1. a-InGaZnO4 obtained at a quenching rate of 270 K ps⁻¹, O atom (bonded to 1 Ga and 3 Zn at 1.89 to 2.14 Å), sample 5, generated by quenching, no defect introduced: HSE06 on r2SCAN geometries (remark: such values missed their lab check; a learned potential made the glass) quadrupole coupling C_Q of ¹⁷O -3.37 MHz